At the transition-state theory on ωB97M-V//r2SCAN+rVV10 level, H2 adsorbed on amorphous SiO₂ substrate (OH density 4.1/nm²) after the Ru(tmm)(CO)₃ precursor chemisorbs on O-H* without ligand loss to give O-Ru(CO)₃(tmm·H)* (1.45 nm² cell) (remark: not checked against measurements; one patch of a glass that a learned potential made; the slab has a lower form) shows a 450 °C rate constant for desorption as the intact molecule, as log10(k/s⁻¹) of 13.2.
According to RPBE ΔSCF on r2SCAN+rVV10 geometries, an N atom (bonded to 2 C and Zr; one of 2 alike) of intact adsorbed ZrCp(NMe2)3 on Ru(0001), with a quarter layer of O in hcp hollows (2×2) (coverage 0.99 per nm²) (remark: not checked against measurements; the hole is probably overscreened in this small cell) has a N 1s binding energy shift relative to N bonded to 2 C and Zr in gas-phase CpZr(NMe2)3, with the work function of the adsorbate-free surface added of 0.16 eV.
At the RPBE ΔSCF on r2SCAN+rVV10 geometries level, an N atom (bonded to 2 C and Zr; N-C 1.43 Å, N-Zr 2.08 Å) of intact adsorbed Zr(NMe2)4 on bare RuAl(110) (coverage 1.00 per nm²) (remark: its lab check passed, but had no case like this) shows a BE(N 1s) relative to the Fermi edge with single-line experimental calibration of 398.04 eV.
According to LAK on r2SCAN geometries, an O atom (bonded to 2 Ga and 1 Zn; 2.68 Å from the defect) at interstitial H (charge -1; as a hydroxyl; nearest metals Ga at 2.3 Å, Ga at 2.4 Å, Ga at 2.7 Å, Zn at 2.7 Å and Zn at 2.7 Å) in amorphous InGaZnO4 (remark: such values missed their lab check; a learned potential made the glass; the structure isn't a minimum in HSE06; it may ionize in a larger cell; metals trap two of the electrons, and in HSE06 such forms are almost never as stable as charge +1; includes a lasting rearrangement of the glass) has a ¹⁷O quadrupolar coupling constant C_Q of 4.39 MHz.
According to r2SCAN on r2SCAN+rVV10 geometries, a Cl atom (in C2H6ClSi; bonded to Si, and to Cu of the surface) of reacted SiMe2Cl2 (split into C2H6ClSi (on Cu) and Cl (on Cu)) on bare Cu(111) (coverage 1.14 per nm²) (remark: other products may be lower) has a ground-state QTAIM charge of Cl of -0.73 e, a final-state partial charge on Cl from Bader analysis, including the charge of the core hole of -0.08 e and a number of electrons gained by the adsorbate on core-hole formation from Bader analysis, which overestimates the charge transfer of 0.57.
At the optB88-vdW//rev-vdW-DF2 level, AlH₃* dissociation to AlH₂* + H* on the (110) face of the γ phase of TiAl, Al-terminated (remark: the same calculation in rev-vdW-DF2 missed its lab check) shows a transition-state energy relative to the adsorbed reactant of 0.02 eV and an E_TS relative to the gas-phase reactant of -1.90 eV.
At the r2SCAN meta-GGA level, polar orthorhombic (Pca21) HfO₂ with Mg on 6.25% of the cation sites and compensating vacancies on 3.12% of the O sites (stress-free, one quasi-random Hf30Mg2O62 cell) (remark: not checked against measurements) shows an ε_∞ (mean) of 4.57.
According to r2SCAN meta-GGA, an In atom (bonded to 6 O; 3.77 Å from the defect) at an O vacancy (charge +2; the missing O was bonded to 2 In and 2 Zn; nearest metals In at 2.2 Å, In at 2.3 Å, Zn at 2.4 Å, Zn at 2.8 Å and Zn at 3.0 Å) in a-In–Ga–Zn–O with cation ratio In:Ga:Zn = 3:1:1 (remark: not checked against measurements; a learned potential made the glass; without the cell's charged background, about 0.2 eV higher per unit of positive charge; with the core hole its sign may differ) has an initial-state indium 1s core-electron binding energy minus its mean value in the film without defects of 0.15 eV and an In 1s binding energy shift in the initial-state approximation, relative to the same atom without the defect of -0.07 eV.
According to r2SCAN meta-GGA, NiSi (space group Pnma) (MnP-type structure, axes b < a < c, in uniaxial strain normal to (100), lateral lattice held) has a min. phonon freq. (18% tensile strain, small-supercell q-points, excl. Γ acoustic modes, imaginary if < 0) of 1.98 THz.
According to rev-vdW-DF2, CH₃CH on Al/Ni-terminated NiAl(110) has a shortest C-Al distance (adsorbate C, surface Al) of 2.00 angstrom, a shortest C-Ni distance (adsorbate C, surface Ni) of 2.02 angstrom, a shortest H-Ni distance (adsorbate H, surface Ni) of 1.75 angstrom, a longest intra-adsorbate C-H bond length of 1.16 angstrom and a d(C–C) in the adsorbate of 1.53 angstrom.
According to ωB97M-V//ωB97X-D3(BJ), the gas-phase dissociation InMe(iBu)⁺ → InMe + iBu⁺ (rearranged) (remark: not checked against measurements) has a dissociation energy at 0 K of 1.79 eV.
At the scalar-relativistic ωB97M-V level, the He + Zn system (two neutral atoms in free space) (lowest electronic state found, relative to the separate atoms) (remark: not checked against measurements) shows an E_int at R = 0.25 Å of 791.7 eV, an E_int at R = 0.3 Å of 511.7 eV, an E_int at R = 0.35 Å of 346.2 eV, an E_int at R = 0.4 Å of 244.1 eV, an E_int at R = 0.45 Å of 178.4 eV and an E_int at R = 0.5 Å of 134.1 eV.
At the scalar-relativistic r2SCAN level, the Sc + Pd system (two neutral atoms in free space) (lowest electronic state found, spin-unrestricted) shows a 2M_S at R = 2 Å of 1.
According to CCSD(T)//ωB97X-D3(BJ), the gas-phase dissociative electron attachment e⁻ + Bi(OtBu) → Bi⁻ + OtBu (remark: not checked against measurements) has a thermodynamic threshold (T = 0 K) of 1.23 eV.
According to HSE06 on r2SCAN geometries, an In atom (bonded to 6 O at 2.14 to 2.26 Å) in a-In–Ga–Zn–O with cation ratio In:Ga:Zn = 1:3:2 (defect-free, quenched sample 2) (remark: such values missed their lab check, which had only other elements; a learned potential made the glass) has a ¹¹⁵In nuclear quadrupole coupling constant (C_Q) of 123 MHz.
At the PBE0-D3(BJ) level, the gas-phase reaction SiCl3(OtBu) → SiCl2(OtBu) + Cl shows a Si-Cl bond distance to the departing ligand in the reactant complex of 2.039 angstrom, a total bond order to the leaving ligand (Wiberg-Mayer analysis) of 0.86, a relaxed bond force constant k_relaxed for the bond that dissociates of 283 N/m, a Bader charge of the leaving ligand in the reactant of -0.76 e and an electronic dissociation energy to unrelaxed fragments of 466 kJ/mol.
At the r2SCAN+rVV10 on rescaled PBEsol geometries level, the [11̄1] step on the (110) surface of Mo (space group Im3̄m) (unreconstructed, one layer high, from the vicinal (4 3 -1) surface with terraces 8.9 Å wide) (remark: this method missed its lab check) shows an energy to form one repeat length of step edge of 475 meV and a step energy per unit length of 174.2 meV/Å.
According to r2SCAN meta-GGA, an O atom (bonded to 1 In and 2 Ga; 2.55 Å from the defect) at interstitial H (charge +1; as a hydroxyl; nearest metals Ga at 2.6 Å, Zn at 2.6 Å, Ga at 2.6 Å, Ga at 2.9 Å and Ga at 3.3 Å) in a-In–Ga–Zn–O with cation ratio In:Ga:Zn = 2:3:1 (remark: such values missed their lab check; a learned potential made the glass) has a ¹⁷O quadrupolar coupling constant C_Q of 6.12 MHz and a quadrupolar asymmetry parameter η_Q of 0.35.
According to HSE06 hybrid DFT, Feᵢ in monoclinic ZrO₂ (space group P2₁/c) (with the pure elements as reservoirs) (remark: a lower state may be missing; a hybrid suits this metal reservoir poorly; not checked against measurements) has an energy of defect formation with the Fermi level at the gap centre of 0.86 eV, a thermodynamically stable charge state at E_F = E_VBM + E_g/2 of 2 e, a formation energy (charge +4, Fermi level at VBM) of -6.76 eV, a formation energy (charge +3, Fermi level at VBM) of -6.38 eV, a formation energy (charge +2, Fermi level at VBM) of -4.41 eV and a formation energy (charge +1, Fermi level at VBM) of -0.91 eV.
At the ωB97X-D3(BJ) level, gaseous Al(NCO)⁺ (doublet, cation of: (isocyanato)aluminium) shows a vibrational zero-point energy of 0.377 eV, an ω_min (harmonic) of 77 1/cm and a highest normal-mode frequency (harmonic) of 2408 1/cm.
According to r2SCAN on r2SCAN+rVV10 geometries, the reaction Si-O + HF → Si-F + H-O of one molecule with one Si-O bond in amorphous phase of MgSiO₃ (at one 1.59 Å bond picked for a low transition state, with the attacked Si bonded to 4 O, and the leaving O to 1 Si and 2 Mg at angles of 90° and 135° to the bond) (remark: barely checked against measurements; a learned potential made the glass; other bonds change too; probably about 0.2 eV too low, to judge by coupled cluster on molecules; the search is unsure in glasses with a metal; the highest of 2 saddles; includes the molecule's move from another atom, where it may react more easily; the attacked bond doesn't fully break) has a reaction barrier measured from the molecule's most stable state beside the bond of 0.79 eV.
According to PBE0-D3(BJ)//ωB97X-D3(BJ), PCl₃⁻ formation by electron attachment to gas-phase POCl₃ with loss of a neutral oxygen atom (remark: not checked against measurements) has a thermodynamic threshold (T = 0 K) of 3.77 eV.
According to HSE06 hybrid DFT, Zn-on-Al substitutional defect near the amorphous Al₂O₃/amorphous InGaZn₄O₇ heterointerface (5.2 Å into the amorphous Al2O3 from interface 1, at a site bonded to 4 O) (remark: one site in one model; this method missed its lab check) has an a_iso (17O, atom with the most spin, q = 0) of -110.1 MHz.
According to unimolecular rate theory on r2SCAN-D4//PBE0-D3(BJ), gaseous SiBr2 (10 Pa in 100 Pa of N2) (remark: the same calculation in ωB97M-V missed its lab check on main-group rates) has an upper-limit log10 k_tot (k_tot in s⁻¹), single-step unimolecular dissociation, all channels, 100 °C of -40.1, an upper-limit log10 k_tot (k_tot in s⁻¹), single-step unimolecular dissociation, all channels, 200 °C of -29.6, an upper-limit log10 k_tot (k_tot in s⁻¹), single-step unimolecular dissociation, all channels, 300 °C of -22.8 and an upper-limit log10 k_tot (k_tot in s⁻¹), single-step unimolecular dissociation, all channels, 400 °C of -18.1.
According to LAK + Landauer transport, the fcc Al Σ9[11̄0](111)/(1̄1̄5) ATGB (remark: the same calculation in r2SCAN missed its lab check) has an areal resistance of 0.316 fΩ m², an average probability that an electron coming from the (111) grain is reflected of 29.0 %, an average probability that an electron coming from the (1̄1̄5) grain is reflected of 32.2 % and a Landauer conductance divided by cross-sectional area of 0.9681 ×10¹⁵ S/m².
At the ωB97M-V//PBE0-D3(BJ) level, the gas-phase reaction Mg(NHtBu)2 → Mg(NHtBu) + NHtBu (remark: not checked against measurements) shows a reaction enthalpy for bond cleavage at 298 K of 333.6 kJ/mol, a free energy change ΔG for the reaction at 298 K, 1 bar of 279 kJ/mol, a free energy change ΔG for the reaction at 500 K, 1 bar of 238 kJ/mol and a free energy change ΔG for the reaction at 700 K, 1 bar of 198 kJ/mol.
According to rev-vdW-DF2, an adlayer of NH on Mo/Si-terminated tetragonal MoSi2(110) (1.25 nm² cell) has a WF at 8.0 per nm² of 2.41 eV and an average net Bader charge on each adsorbate at 8.0 nm^-2 of -1.46 e.
At the HSE06 on r2SCAN+rVV10 geometries level, zinc blende AlN with Er on 4.17% of the cation sites (stress-free, one quasi-random Al46Er2N48 cell) (remark: this method missed its lab check; 4f levels left out) shows a theoretical band-gap energy (counting any defect levels) of 4.4 eV.
According to HSE06 hybrid DFT, Re(Ga) in wurtzite GaN (net spin 0 μB at charge +4 and 1 μB at charge +3) (remark: an unsure charge correction; from an extrapolated curve; such barriers missed their lab check, and real ones can be far lower) has a classical barrier for electron capture at charge state +4 (configuration-coordinate diagram) of 2.37 eV.
At the r2SCAN on PBEsol geometries level, nitrogen atoms inserted at random interstitial positions in TiSi₂ (space group Fddd) (6.2 per 100 lattice sites) shows a DOS at E_F of 0.35 states/(eV atom).
According to ωB97M-V without VV10//ωB97X-D3(BJ), gaseous BF3(NHMe2) (name: (dimethylamine)trifluoroboron) has an electric dipole moment of 6.21 D.
According to r2SCAN with half a core hole, an O atom (of a hydroxyl; neighbours In at 2.21 Å (which has 6 O), In at 2.25 Å (5 O), In at 2.37 Å (6 O); H at 1.000 Å; 1.0 Å from the defect) at interstitial H (charge +1; as a hydroxyl; nearest metals Zn at 2.3 Å, In at 2.6 Å, In at 2.7 Å, In at 2.8 Å and In at 2.9 Å) in a-In–Ga–Zn–O with cation ratio In:Ga:Zn = 5:1:3 (1 eV broadening, energy scale calibrated to ZnO's measured peak) (remark: such values missed their lab check; a learned potential made the glass) has an oxygen K-edge XAS onset (0.25 Mb cross-section threshold) of 532.71 eV, an absorption-weighted mean photon energy ⟨E⟩ at the O K edge from 528 to 548 eV of 540.06 eV, a position of the 1st of 3 absorption peaks at the O K edge of 534.0 eV, an E_peak (O K-edge XAS, 2nd of 3 peaks) of 536.5 eV and an O K-edge XANES peak position (peak 3 of 3) of 540.5 eV.